## wurtzite Al0.67Sc0.33N in which Be replaces 6.25% of the cations and 2.08% of the N sites are left vacant for charge compensation, stress-free, one quasi-random Al29Sc16Be3N47 cell
PBEsol results
remark: the same calculation in r2SCAN+rVV10 missed its lab check
high-frequency dielectric constant perpendicular to the c axis: 5.47
ε∞ (E ∥ c): 5.83

## c-indium(III) oxide, chlorine-for-oxygen substitution, charge +1
PBEsol results
nearest-neighbor Cl–In distance: 2.40 Å
radial force constant of the shortest Cl–In pair: 7.5 eV/Å²
distance between Cl and its 2nd closest neighboring In atom: 2.49 Å
radial Cl–In force constant kr (2nd closest neighbouring In atom): 5.1 eV/Å²
distance between Cl and its 3rd closest In neighbor: 2.52 Å
Cl–In stretching force constant for the 3rd nearest In atom: 4.4 eV/Å²

## InGaZnO4 in a low-density amorphous state at 4.75 g/cm³, Zn atom (bonded to 4 O at 1.92 to 2.01 Å), defect-free, quenched sample 8
HSE06 on r²SCAN geometries results
remark: such values missed their lab check; a learned potential made the glass
⁶⁷Zn C_Q: 33.1 MHz

## unterminated Ru(0001) vs. β-Si3N4(0001) functionalized with OH at 6.0/nm² and NH at 6.0/nm², initial uptake of tricarbonyl(trimethylenemethane)ruthenium after the inhibitor butanal (100 Pa; a layer with a one-molecule gap in each cell wherever it stays), precursor at 10 Pa
transition-state theory on r²SCAN+rVV10 (no better than guessing on published processes) results
remark: this method missed its lab check on sticking probabilities; first steps on ideal surfaces, not a film's selectivity; the limits are for a further step that takes 1 s or no time; the slab has a lower form; this approach missed its lab check on selectivity; uptake on Ru(0001) is rough; uptake on hydroxylated Si3N4 may be too low
lower limit of log10(uptake rate on Ru(0001) / uptake rate on hydroxylated Si3N4) at 350 °C: 10.3
upper bound on log10 of the Ru(0001):hydroxylated Si3N4 uptake-rate ratio at 350 °C: 12.7

## hydroxylated α-Al2O3(1-102), with 4.1 terminal OH and 4.1 bridging OH per nm², Si atom (in C3H9Si; bonded to 3 C, and to O of the surface) of the adsorbed product of the step O-H* + SiMe3(NMe2) → O-SiMe3* + HNMe2, coverage 0.82 per nm²
r²SCAN ΔSCF on r²SCAN+rVV10 geometries results
remark: its lab check passed, but had no case like this; the product may have lower forms
Si 2p3/2 core ionization energy (relative to the vacuum level of the surface with no adsorbate, calibrated using one experimental peak): 105.14 eV

## intermediate in the aqueous cleavage of the Si-H bond of Si(OH)F2-H by F⁻, 3 further explicit waters, etchant at 1 mol/L, associative path; at this point: adduct
B3LYP-D4/C-PCM results
Si(central)–H(leaving) bond length: 1.478 Å

## Sb5 cluster on W(110), lowest form found, unreacted with the surface
RPBE results
remark: the same calculation in r2SCAN+rVV10 missed its lab check
per-atom dissociation energy of the supported cluster into isolated adatoms: -0.19 eV
energy released per atom on forming the adsorbed cluster from free gas-phase atoms (positive if exothermic): 3.98 eV
E_3 + E_2 − EN (adsorbed clusters, N the total number of atoms): -0.21 eV

## silicon in Fd-3m, in shear on (001) along [110], other stresses relaxed
r2SCAN results
shear-induced dilatation at 1.4% shear strain: 0.0 %
shear-induced dilatation at 3.5% shear strain: 0.0 %
shear-induced dilatation at 7% shear strain: 0.0 %
shear-induced dilatation at 10.5% shear strain: 0.0 %
shear-induced dilatation at 14% shear strain: 0.0 %
shear-induced dilatation at 17.5% shear strain: -0.3 %

## monoclinic ZrO2 in P21/c, Ru migration by the interstitial mechanism, path: the lowest for long-range travel along one line, charge +4
PBEsol results
remark: not checked against measurements
activation barrier for hopping: 2.85 eV

## amorphous indium gallium zinc oxide with an atomic ratio of In:Ga:Zn = 2:2:1, Zn atom (bonded to 4 O at 1.87 to 2.03 Å), defect-free, quenched sample 1
LAK on r²SCAN geometries results
remark: such values missed their lab check; a learned potential made the glass
⁶⁷Zn C_Q: -29.2 MHz

## 2×1 reconstruction of the clean Si(001) surface, reaction AsH3(g) → AsH2* + H* (dissociative adsorption) at neighbouring atoms of two dimers in one row (bare Ge and bare Ge), 2.36 nm² cell
r²SCAN+rVV10 results
remark: not checked against measurements; a state with two lone dangling bonds may have a lower, spin-polarized form
energy of the product relative to the separated reactants: -1.74 eV

## amorphous SiO2 with 4.1 OH per nm², reaction O-H* + InMe3 → O-InMe2* + CH4 (first ligand exchange), 1.45 nm² cell
r²SCAN+rVV10 results
remark: one patch of a glass that a learned potential made
E_HOMO (slab, vs. vacuum, after reaction, any gas product removed): -6.94 eV
lowest unoccupied eigenvalue of the final-state slab (E_vac = 0, any gas-phase product removed): -1.70 eV
μ_after − μ_before for the surface in this step (per cell, outward component, without any gaseous product): 0.22 e Å

## phenol adsorbed on bare Mo(110), coverage 0.89 per nm², intact
r²SCAN+rVV10 results
distortion energy of the surface on adsorption: 0.25 eV
adsorbate deformation energy: 1.63 eV
interaction energy between the deformed adsorbate and the deformed surface: -4.88 eV
Ec^nl contribution to E_ads: -0.73 eV

## a-HfO2 with a surface OH coverage of 6.7 per nm², reaction Mo(CO)6 → Mo(CO)5* + CO, 1.19 nm² cell
optB88-vdW//r²SCAN+rVV10 results
remark: not checked against measurements; one patch of a glass that a learned potential made
energy of the adsorbed products relative to the separated reactants: -0.29 eV
reaction energy including product desorption, relative to the separated reactants: 0.06 eV
E_des of the gaseous product: 0.35 eV

## the (115)[1-10] symmetric tilt grain boundary in C11b WSi2
r2SCAN results
site-to-nucleus distance of the largest interstitial site: 2.08 Å

## non-crystalline Ga-Zn oxide of metal composition Ga:Zn = 1:1, random atom, defect-free
HSE06 ΔSCF on r²SCAN geometries results
remark: not checked against measurements; a learned potential made the glass
mean Ga 2p core-level binding-energy shift over 4 sites (relative to the Ga mean in the defect-free film): -0.04 eV
Ga 2p core-level binding energy shift relative to the Ga average in the defect-free film (minimum over 4 sites): -0.40 eV
Ga 2p core-level binding energy shift relative to the Ga average in the defect-free film (maximum over 4 sites): 0.33 eV
1σ of the Ga 2p CLS (N = 4 sites): 0.30 eV
mean O 1s core-level binding-energy shift over 16 sites (relative to the O mean in the defect-free film): -0.15 eV
O 1s core-level binding energy shift relative to the O average in the defect-free film (minimum over 16 sites): -0.57 eV

## reaction RhO(MeCp)* → Rh(MeCp)* + O* on Rh(211)
rev-vdW-DF2 results
transition-state Rh–O bond length for the bond being broken: 2.39 Å
abs(ν_imag) at the TS, rigid slab: 157 cm⁻¹
net QTAIM charge on the adsorbate in the transition state: -0.68 e
ZPE difference between transition state and initial state: 0.00 eV

## zinc-blende indium(III) arsenide, hydrogen-for-arsenic substitution, charge +2, H relaxed off the site, like an interstitial beside a vacancy, no free-carrier scattering, 1e20 defects/cm³, 300 K, relaxation-time approximation
r²SCAN + T-matrix and Boltzmann transport results
remark: this method missed its lab check on dopants that give free carriers; the defect's scattering is probably a little low; the host's gap nearly or wholly closes in this functional
frequency up to which the spectral thermal conductivity integrates to 50% of κ_lat: 0.72 THz
phonon MFP Λ at κ_cum/κL = 50%: 280 nm

## aluminium phosphide in F-43m, Al-site Mg at the (111) ISF, charge -1, relative to its site in the bulk on the polar fault's lower-energy side
HSE06 on r²SCAN geometries (VASP) results
remark: not checked against measurements; uncertain by about 0.005 eV from the potential step across the fault
E_seg (hexagonal stacking, 0.4 Å from the fault midplane toward the cation face): -0.011 eV
E_site (hexagonal stacking, 2.8 Å from the fault midplane toward the anion face): -0.021 eV

## oxygen interstitial (O_i) in amorphous Ga2O3, at a site where it rests at charge 0 as a peroxide ion, with O bonded to Ga at 1.88 Å, Ga at 2.08 Å, and O bonded to Ga at 1.88 Å, Ga at 2.01 Å
HSE06 results
remark: a learned potential made the glass; not checked against measurements, and a related check on crystals missed; a single hole may be bound too weakly; one site in one model; a lower form of another sort isn't counted
effective Hubbard correlation energy U of the defect: -0.88 eV

## oxygen vacancy in TiN(001)/a-SiO2/TiN(001) stack with 1.7 extra O atoms per nm², 5.8 Å from the electrode's outer plane at interface 1, in the amorphous SiO2, at a site bonded to 2 Si, 8.6×10¹³ per cm²
r2SCAN results
remark: one site in one model; not checked against measurements
formation energy with EF at the electrode Fermi level, relative to O2 molecules: 5.73 eV
electrode scavenging energy for this O, substituting an interior N that is pushed to or towards the interface, negative if favorable: 3.85 eV
oxygen scavenging energy of this site, with the O filling an existing N vacancy of the electrode (negative = favorable): 1.04 eV
E(O moved to nearer interface) − E(O at this site): 1.78 eV

## AlHCl* → AlCl* + H* on Cu(111)
harmonic transition-state theory on RPBE//rev-vdW-DF2 results
log10 of the forward rate constant in s⁻¹ at 200 °C: 12.8
log10 of the forward rate constant in s⁻¹ at 300 °C: 12.8
log10 of the forward rate constant in s⁻¹ at 400 °C: 12.9
common logarithm of the rate constant of the back reaction in s⁻¹ per site, at 300 °C and unit coverages: 10.6

## dissociative electron attachment to gas-phase SnOF yielding O⁻ and SnF
r²SCAN-D4//ωB97X-D3(BJ) results
remark: not checked against measurements
reaction threshold energy from thermochemistry at 0 K: 2.13 eV

## the aqueous cleavage of the Si-O bond of Si(OSiH3)3-OH (a cluster model of SiO2) by two HF, 3 further explicit waters, etchant at 1 mol/L, its parts already together, associative path
ωB97M-V/C-PCM//B3LYP-D4 results
remark: this method missed its lab check; the change with temperature is unreliable
log10(k_Eyring/s⁻¹) per bond at 80 °C with 1 mol/L pre-associated etchant: -0.3

## zinc-blende gallium(III) arsenide, sodium at an interstitial site, charge +1, no free-carrier scattering, 1e20 defects/cm³, 300 K, relaxation-time approximation
PBEsol (partly with r²SCAN force constants) + T-matrix and Boltzmann transport results
remark: the same calculation in r2SCAN missed its lab check on dopants that give free carriers; the defect's scattering is probably a little low
frequency up to which the spectral thermal conductivity integrates to 50% of κ_lat: 1.4 THz
phonon MFP Λ at κ_cum/κL = 50%: 280 nm

## solid In(C17H32N3)(Me)2 (C17H32N3 has SMILES CCN(CC)C(=NC1CCCCC1)[N-]C1CCCCC1), molecular crystal, space group C2/c, 2 formula units per primitive cell, hypothetical packing copied from the Al analogue
PBE0-D4//rev-vdW-DF2 results
remark: the same calculation in rev-vdW-DF2 missed its lab check on differences between like compounds; the real compound may be bridged, and far less volatile
sublimation energy excluding zero-point and thermal contributions: 112.0 kJ mol⁻¹
enthalpy of sublimation at 298 K, estimated as the static sublimation energy minus 2RT: 107.0 kJ mol⁻¹
D4 dispersion correction to the static sublimation energy: 128.7 kJ mol⁻¹

## Lu vacancy on Al/Lu-terminated C15 Al2Lu(110), ideal cut, lowest-energy termination
r2SCAN results
remark: not checked against measurements; a lower electronic state may exist; this ideal face wouldn't be stable in equilibrium
effective formation energy (stoichiometric bulk reference, 300 °C): 0.41 eV

## MeCHO adsorbed on TiN(111), with a full layer of NH in the places of the next N, coverage 1.08 per nm², intact
r²SCAN+rVV10 results
remark: not checked against measurements; an idealized termination
binding energy to the surface (negative if bound): -0.34 eV

## cobalt in P6_3/mmc, (0001) cleavage through a layer of substitutional Te on Co sites, 4.78 Te per nm² or 1 per 4 primitive cells of the plane, neutral cell, cut between atomic planes 1.98 Å apart, with Te in the crystal before cleaving
PBEsol results
partial charge on tellurium from Bader analysis: 0.16 e
minimum Te-Co distance: 2.457 Å
magnetic moment on the Te atom: 0.05 μB
sheet-normal dilatation: 0.22 Å

## amorphous In-Ga oxide (In:Ga = 2:1), In atom (bonded to 4 O; 3.40 Å from the defect) at an O vacancy holding two H (charge 0; as two H on metals; the missing O was bonded to 3 In and 1 Ga; nearest metals Ga at 1.9 Å, In at 2.2 Å, In at 2.3 Å, In at 2.5 Å and In at 3.4 Å)
LAK on r²SCAN geometries results
remark: such values missed their lab check, which had only other elements; a learned potential made the glass
¹¹⁵In NMR quadrupolar coupling parameter C_Q: 113 MHz

## hydrogen-terminated 4H-SiC(0001) with one Si-H bond per top-layer Si atom, etch step (*C)3SiH + HCl(g) → (*C)2SiHCl + *CH (HCl breaking the Si-C back bond), 0.98 nm² cell
r²SCAN+rVV10 results
remark: on the hexagonally stacked one of this polytype's two terraces; charges from the smooth valence density
sum of the Bader charges of the atoms from the gas phase at the TS: -0.29 e
net Bader charge on the atoms originating from the gas, with the products adsorbed: -0.86 e

## wurtzite-structure ZnO with 50% of its cation sites occupied by Cd, stress-free, one quasi-random Zn24Cd24O48 cell
r2SCAN results
remark: the same calculation in r2SCAN+rVV10 missed its lab check; the gap is narrow, which makes responses unsure
high-frequency dielectric constant perpendicular to the c axis: 5.77
ε∞ (E ∥ c): 5.64